When ZrAs2 (space group #62) is calculated with DFT-r2SCAN, the ΔEf is -1.0 eV/atom.